Within a photodiode's simulation (drift-diffusion, with HSE06's gap and AMSET on r2SCAN's bands), AgAsS2 [R-3] is found to have a bandwidth-efficiency product (BEP) of 0.00 GHz and a quantum efficiency under 670 nm illumination of 0.00 %.

Ni5Na4O10 [P-1] was studied in r2SCAN+U, where its calculated lowest direct bandgap equals 0.74 eV.

Ba4InTaO8 [Cmmm] was studied in hybrid DFT (HSE06), where its calculated band gap equals 4.87 eV.

CdHgSeS [R3m] was studied in r2SCAN+rVV10, where its cell volume per atom equals 27.0 A^3/atom.

Within rev-vdW-DF2, Pd2BiTe2 [P63/mmc] is found to have a crystal density of 9.32 g/cc, a formation energy with respect to competing phases of 17 meV atom⁻¹ and a DOS at the Fermi level of 0.55 per eV per atom.

BaCu2O2 [I41/amd] was studied in perturbation theory (r2SCAN+U), where its ion-clamped dielectric constant passed to AMSET equals 5.0.

Sn2MgO5 [Cmcm] was studied in r2SCAN, without spin-orbit coupling, averaged at 300 K, over all directions, where its mean hole effective mass mh* equals 1.94 m_e.

chalcopyrite cadmium silicon arsenide was studied in HSEsol, where its cell volume per atom equals 23.3 A^3/atom.